Computed values

Crystal, System, Theory, Remark, "E_removal (easiest site found, any ligands from the surface) [eV]"
"Ge(100)-(2×1), with one H on each dimer atom, after replacing 4.7 H per nm² by Br", "removal of one surface atom as GeBr2(g), 1.28 nm² cell", r2SCAN+rVV10, not checked against measurements; an upper bound, 3.96